{"compound": "Cd4S3Se", "space_group": "P3m1", "method": "PBE", "density [g/cm³]": 4.845, "mean distance to the nearest neighbour [Å]": 2.574, "lattice constant a [Å]": 4.230, "lattice constant c [Å]": 27.64, "mean distance from the Cd site to its 4 nearest neighbours [Å]": 2.591}
{"compound": "Na3PS2Se2", "space_group": "P21", "method": "PBE", "hole mass (harmonic mean over directions) [m_e]": 0.849}